DFT results

orthorhombic RbCaI3 (Cmcm, orthorhombic) | r²SCAN+rVV10 | E_form -1.82 eV atom⁻¹
Cs2BaP2O7 (P21/c) | DFT-r2SCAN | E_form -2.71 eV atom⁻¹